Calculated properties

| compound | space group | case | method | density of states N(E) averaged over approximately EF ± 0.2 eV [states/eV per atom] |
|---|---|---|---|---|
| 1T-TiTe2 | P-3m1 | sheet, 2 layers | PBE+D3(BJ) | 0.469 |